TiTa$_{2}$Ru$_{5}$Al$_{2}$(110) surface (P4/mmm, No. 123), 8.7 Å film | HISS (remark: doubtful: it includes the strain energy of another functional's geometry) | surface formation energy: 2.97 J/m^2
MgMoF5 (C2/c) | DD-r2SCANH (remark: not the ground state) | calculated largest eigenvalue gap in the neighborhood of the Fermi level: 6.656 eV | calculated E$_{gap}$ (HOMO-LUMO): 6.656 eV | maximum atom-resolved spin moment: 2.010 Bohr magnetons
Hf$_{3}$Zr$_{2}$SSe$_{9}$ (P3m1, No. 156), Cl dopant on a Se site (Cl$_{Se}$) (site 1 of 9), 1 in 36 | r2SCAN (remark: doubtful: it includes the strain energy of another functional's geometry) | ΔE$_{sub}$: -0.55 eV
IrBiSe (P213), (001) surface, 6.3 Å film | HSE06 | calculated E$_{gap}$: 0.83 eV